Formula  Symmetry  Theory  Modulus of elasticity in shear [GPa]  Elastic modulus [GPa]
scandium nickel phosphide (Sc2Ni3P4)  P-4m2  DFT-r2SCAN  84  213
niobium zinc nitride (Nb3Zn3N)  Fd-3m  DFT-r2SCAN  110  275
AgAsSe  Pnma  DFT-r2SCAN  11  30
Hf-Ta-Ga compound Hf3TaGa2  Fmm2  DFT-r2SCAN  89  221